Computed values

formula; system; theory; remark; result
polar o-phase (Pca21) ZrO2 (011) film with 12 layers of metal ions and vacuum on both sides; polarization along c, 1 OH⁻ adsorbed on the positive surface and 1 H⁺ on the negative surface per 38 Å² cell; r²SCAN+rVV10; "not checked against measurements; sensitive to the arrangement of H; the k-mesh can miss a band edge"; "ionization potential (IP) on the positive-polarization side 6.91 eV; E_vac − E_VBM at the negative polar surface 5.65 eV; χ (P⁺ surface) 3.22 eV; electron affinity χ of the negatively poled surface 1.96 eV; computed energy gap (counting any surface states) 3.69 eV"
a free-standing (111) film of 2 cation layers cut from polar orthorhombic (Pca21) HfO2; polar axis c, with 4 × (O replaced by 2 F) on each face per 45 Å² cell, faces named by its polarization as cut; r²SCAN+rVV10; "not checked against measurements; the film left that phase as it relaxed, and what it became depends on the search; the phase may yet survive in DFT; the k-mesh can miss a band edge"; "ionization potential (IP) on the positive-polarization side 8.62 eV; E_vac − E_VBM at the negative polar surface 8.88 eV; χ (P⁺ surface) 3.51 eV; electron affinity χ of the negatively poled surface 3.77 eV; computed energy gap (counting any surface states) 5.11 eV"
slab model of the monoclinic Hf0.5Zr0.5O2 (010) surface (P21/c, free-standing, 6 cation layers); Hf/Zr in alternate layers, double-sided adsorption, 4 H2O per side, cell area 27 Å²; one-shot HSE06 on r²SCAN+rVV10 orbitals and geometries; "this method missed its lab check; some molecules are loosely bound and turn easily; sensitive to the arrangement of H; the k-mesh can miss a band edge"; "bulk-based ionization potential (IP) of the surface with higher E_vac 7.55 eV; ionisation energy I from bulk Ev at the face with lower E_vac 6.37 eV"